DFT results

According to GGA-PBE, In₂AlP₃ in I4̄m2 has an elastic constant C13 of 50.86 GPa, an elastic constant C33 of 97.26 GPa and an elastic constant C44 of 46.29 GPa.